DFT (r2SCAN) gives Al2ReO6 (P-31m, No. 162) a V/N of 9 Å^3/atom.
DFT (r2SCAN) gives Ta3BN (Pnma, No. 62) a V/N of 13 Å^3/atom.